| compound | space group | functional | remark | magnetization M [μB/atom] |
|---|---|---|---|---|
| EuF3 | Pnma, #62 | LAK | in its own antiferromagnetic order | 0.0 |
| PrNi5 | P6/mmm, #191 | revTPSS | 4f moments left out | 0.3 |